DFT results

We ran GGA-PBE on the (11-20) surface of Zr3NbC4 in R-3m (8.2 Å film) and found that its surface energy σ is 3.08 J m-2. We ran r²SCAN+rVV10 on the HfTaB₂(110) surface in P4/mmm (film thickness 7.0 Å) and found that its work function is 5.13 eV. When TaGeSi in P3₂12 is calculated with GGA-PBE, the formation energy per atom is -0.32 eV/atom. We ran DFT-LDA on a sheet of BiSbSeTe2 in C2/m (1 layer) and found that its electron affinity χ is 4.42 eV. We ran GGA-PBEsol on a neutral Al vacancy (next to 6 Al and 8 Ru) in Ru5CuAl6 in Cmmm (24-atom cell, from the pure elements) and found that its formation energy E_f is 4.66 eV. We ran SevenNet-0 (machine-learned potential) on a neutral vacancy on the Cd sublattice in inverse spinel cadmium indate in Imma (28-atom supercell, referenced to the pure elements) and found that its formation energy E_f is 4.74 eV. We ran DFT-LDA on ordered Sn₀.₅Si₀.₅O₂ in Cmmm and found that its computed band gap is 1.50 eV. We ran DFT-LDA on BiAsSb₂S₆ in Cm (remark: doubtful: it relaxed to a cell whose proportions differ from the given one's by over 8%) and found that its formation energy per atom is -0.26 eV/atom. We ran GGA-PBEsol on an Au atom occupying a Hg lattice site in ordered Cd₀.₅Hg₀.₅Te in P3m1 (on 1 of 9 sublattice sites) and found that its computed E_LUMO − E_HOMO is 0.000 eV. When ordered Sn₀.₅Ge₀.₅ in I4̄m2 is calculated with GFN1-xTB (tight binding), the enthalpy of mixing ΔH_mix with respect to pure Fd3̄m germanium and Fd3̄m tin is -189.3 meV/atom. When Mg₂CdZnSO₃ in Pm is calculated with GGA-PBEsol, the isotropic aggregate VP is 5.631 km/s, the transverse sound velocity vt of the polycrystalline aggregate is 2.543 km/s and the Debye temperature from elastic constants is 347.5 K. We ran HSE06@PBE on a neutral C vacancy (site 5 of 8) in SnSi7C8 in Cm (32-atom cell) and found that its computed largest Eg near the Fermi energy is 0.879 eV and its computed E_LUMO − E_HOMO is 0.353 eV. We ran B3LYP on Cd₂ZnSeTe₂ in P3m1 and found that its computed largest Eg near the Fermi energy is 1.595 eV and its computed E_LUMO − E_HOMO is 1.595 eV. When SbAlSe₃ in P3m1 is calculated with PBE+D3(BJ), the polycrystalline shear modulus in the Voigt-Reuss-Hill approximation is 15.47 GPa, the isotropic Young's modulus in the Voigt–Reuss–Hill (VRH) scheme is 40.34 GPa, the stiffness matrix element C11 is 75.67 GPa and the stiffness matrix element C12 is 27.74 GPa. We ran SevenNet-l3i5 (machine-learned potential) on Al₂GaNb₃N₈ in Pm and found that its formation energy per atom is -0.79 eV/atom. When the SiWO₄(100) surface in Cmmm (film thickness 9.5 Å) is calculated with GGA-PBE (remark: doubtful: it includes the strain energy of another functional's geometry), the surface energy σ is 1.49 J m-2. When the ordered Cd₀.₅Zn₀.₅Se(112̄0) surface in R3m (film thickness 6.2 Å) is calculated with PET-OMat-S (machine-learned potential), the surface energy σ is 0.28 J m-2. We ran SevenNet-l3i5+D3(BJ) (machine-learned potential) on K₃B₂Ta₃O₁₂ in P6̄2m and found that its formation energy per atom is -2.69 eV/atom. We ran HSE06@PBE on a neutral Si antisite on the Ge site (next to 4 Ge) in ordered Ge₀.₄Si₀.₆ in Cm (30 atoms per supercell) (remark: doubtful: the k-points may have missed a band edge, or a crossing of bands) and found that its computed largest Eg near the Fermi energy is 1.177 eV and its computed E_LUMO − E_HOMO is 1.177 eV. We ran r²SCAN on the (110) surface of ScAlN2 in P4/mmm (8.6 Å film) (remark: doubtful: it includes the strain energy of another functional's geometry) and found that its surface energy σ is 1.08 J m-2. When a Bi atom occupying a Pb lattice site (next to 6 Mg and 6 Pb) in MgPb₂ in P6̄m2 (on 1 of 16 sublattice sites) is calculated with GGA-PBEsol, the length of lattice vector a is 3.494 Å, the unit-cell edge length c is 15.56 Å, the average distance from the dopant site to its 12 nearest neighbors is 3.351 Å and the change in average atomic volume is 0.229 %. When the Ga₂AlAs₃(010) surface in Imm2 (film thickness 12.1 Å) is calculated with r²SCAN, the electron affinity χ is 4.13 eV. We ran GGA-PBEsol on the (001) surface of CrSi in P213 (6.8 Å film) (remark: doubtful) and found that its mean nearest-neighbour (NN) spacing is 2.302 Å, its slab thickness d between the centres of the outermost atoms is 5.399 Å and its shortest interatomic distance is 2.191 Å. We ran GGA-PBEsol on the (10-10) surface of NiFe in R-3m (3.6 Å film) and found that its surface energy σ is 2.63 J m-2. We ran r²SCAN on 3C-aluminum nitride and found that its length of lattice vector a is 4.370 Å. When it is measured, a = 4.37 Å (zincblende). We ran GGA-PBEsol on the Pb₃Sn₂S₂Se₃(112̄0) surface in R3̄m (film thickness 4.3 Å) and found that its electron affinity χ is 3.43 eV. We ran GGA-PBE on ordered Sc₀.₅Ga₀.₅N in P4/mmm (remark: doubtful) and found that its DOS within ~0.4 eV of EF is 0.041 states/eV per atom. When a Cu atom occupying a Mg lattice site (6-fold site) in α-magnesium bismuthide (on 1 of 18 sublattice sites) is calculated with PET-MAD-S 1.6 (machine-learned potential), the energy of substitution is 2.08 eV. When a Ni atom occupying a Co lattice site in ScCoSn in Fmmm (12.5% Ni doping) is calculated with GGA-PBE, the length of lattice vector a is 5.465 Å, the unit cell dimension b is 8.633 Å, the unit-cell edge length c is 9.177 Å, the average distance from the dopant site to its 10 nearest neighbors is 2.725 Å and the change in average atomic volume is 0.129 %. We ran PBE0@PBE on the zincblende gallium nitride(110) surface in F4̄3m (film thickness 6.4 Å) and found that its electron affinity χ is 3.53 eV. In the lab, GaN (P63mc) shows an electron affinity of 4.07 eV. When LuScSiGeO7 in P1 is calculated with r²SCAN, the hole conductivity effective mass (directional harmonic mean) is 2.591 m₀. When CsCl-type rubidium chloride is calculated with LAK, the computed smallest direct gap is 6.159 eV. When RbCl (Fm-3m) is measured, the band gap is 8.3 eV.